Simulation summary

a rearranged form of hydroxylated tetragonal SrTiO3(001), SrO-ended, with OH that bridge two Sr and lattice OH, after replacing 1.7 OH per nm² by F, 1.21 nm² cell
functional: r2SCAN+rVV10
mean Bader charge of added F bonded to 2 Sr: -0.85 e
average F-Sr distance for added F with 2 bonded Sr neighbors: 2.448 angstrom

polar orthorhombic (Pca21) Hf0.5Zr0.5O2 with La on 9.38% of the cation sites and V on 9.38% of the cation sites, stress-free, one quasi-random Hf13Zr13La3V3O64 cell, single domain, axis 1 the long one and 3 along the polarization as counted from fluorite
functional: r2SCAN+rVV10
remark: the polar phase is strongly distorted
clamped-ion elastic constant C33: 418 GPa

bare (0001) surface of α-Al2O3, surface Al atom (bonded to 3 O, and to N of the adsorbate; 0.5 Å above the adsorbate-free surface's top heavy atom) beside the adsorbed product of the step SiH3* → SiH2* + H* (earlier: SiH3(NiPr2) dissociates at its bond to NiPr2), adsorbate coverage of 0.73 per nm²
functional: PBEsol ΔSCF on r2SCAN+rVV10 geometries
remark: its lab check passed, but had no case like this; the product may have lower forms
ΔEB(Al 2p3/2) relative to the substrate line: -0.23 eV

InGaZnO4 in non-crystalline form, reaction Zn-O + H2S → Zn-SH + H-O of one molecule with one Zn-O bond, one 1.92 Å bond picked as representative, attacked Zn with 4 O and leaving O with 1 Ga + 1 Zn + 1 In at 110°/113° to the bond
functional: r2SCAN+rVV10
remark: this method missed its lab check on reaction energies; a learned potential made the glass; other bonds change too; the search is unsure in glasses with a metal
G(products) − G(reactants) at 25 °C with each gas at 1 bar: 1.59 eV
G(products) − G(reactants) at 400 °C with each gas at 1 bar: 2.27 eV
G(products) − G(reactants) at 900 °C with each gas at 1 bar: 3.13 eV

Si4O5N2 in non-crystalline form, reaction Si-O + H2 → Si-H + H-O of one molecule with one Si-O bond, representative scissile bond of 1.63 Å, attacked Si center bearing 2 O and 2 N, departing O 2-fold coordinated by Si with a bond angle of 152°
functional: r2SCAN on r2SCAN+rVV10 geometries
remark: not checked against measurements; a learned potential made the glass
energy of the pre-reaction complex relative to the gas-phase molecule and the bare glass: -0.05 eV

cobalt (Co) (space group #194), surface step with line direction [-12-10] on the (10-10) plane, monolayer-high step on the unreconstructed (30-31) vicinal surface, 11.9 Å wide terraces with closely spaced top two planes, PBEsol minimum-energy edge termination with 8-fold coordinated Co as its least coordinated atom
functional: LDA on rescaled PBEsol geometries
remark: the same calculation in r2SCAN+rVV10 missed its lab check
formation energy per step-edge period: 334 meV
step line energy: 137.5 meV/Å

hafnia (HfO2) (space group #29), Al_Hf-Ta_Hf, charge -1, spin 1/2, about C1 symmetry, nucleus: Al with 6 O at 1.89 to 2.10 Å, part of the defect, 3.73 Å from the atom with the most spin
functional: DD-PBE0 on HSE06 geometries
remark: the electron may be partly the host's own; the isotropic part lacks core polarization
isotropic component of the aluminum-27 hyperfine interaction: 0.19 MHz
²⁷Al dipolar hyperfine coupling b (A∥ = a_iso + 2b): 0.38 MHz

the reaction CCF2* → CF2* + C* on Rh(100)
functional: harmonic transition-state theory on r2SCAN+rVV10//rev-vdW-DF2
remark: the same calculation in rev-vdW-DF2 missed its lab check on barriers
200 °C forward rate constant, log10(k/s⁻¹): 3.2
300 °C forward rate constant, log10(k/s⁻¹): 5.0
400 °C forward rate constant, log10(k/s⁻¹): 6.3
log10 of the reverse rate constant in s⁻¹ at 300 °C, per site at unit coverages: -2.0

inward P diffusion at Mo(111), 1.9 P atoms/nm², from the most stable surface site to the most stable site 2.15–4.3 Å below the surface
functional: r2SCAN+rVV10 on rescaled rev-vdW-DF2 geometries
remark: not checked against measurements; run without spin, though it may be magnetic; the saddle leads to a state with a displaced host atom
overall activation barrier Ea (not ZPE-corrected): 6.17 eV

third intermediate in the aqueous cleavage of the Si-N bond of Si(NH2)3-N(SiH3)2 (a cluster model of silicon nitride) by H2O2 (keeping its O-O bond), 3 further explicit waters, etchant at 1 mol/L, associative path; at this point: adduct
functional: B3LYP-D4/C-PCM
Si–N distance to the leaving group: 1.834 angstrom

monoclinic zirconium dioxide, Ti_Zr-F_i, charge -2, spin 1/2, about C1 symmetry, nucleus: Zr with 7 O at 2.03 to 2.33 Å, 3.74 Å from the atom with the most spin
functional: HSE06 hybrid DFT
remark: hardly checked against measurements for such a metal; the isotropic part lacks core polarization
b(⁹¹Zr) (axial hf coupling, A∥ = a + 2b): -0.63 MHz

clean (100) surface of MgO, reaction AlMe3 → AlMe2* + Me* (dissociative adsorption), A = 1.41 nm² per surface cell
functional: ωB97M-V//r2SCAN+rVV10
remark: not checked against measurements
adsorption energy prior to reaction, negative for binding: -2.01 eV
ΔE_rxn from the separated reactants to the product: 0.05 eV